Simulation summary

compound; space group; case; method; remark; Q (V_Hf mechanism, equilibrium, Hf-rich, from the most stable site) [eV]; activation energy for Hf-vacancy-mediated diffusion at equilibrium under B-rich conditions, referenced to the most stable site [eV]
HfB2; P6/mmm; dissolved Pt, rich limits set by the pure elements or spontaneous vacancies, ignoring other compounds; r2SCAN; "this method missed its lab check; may not be converged with the cell's size; this route is in doubt"; 12.48; 5.80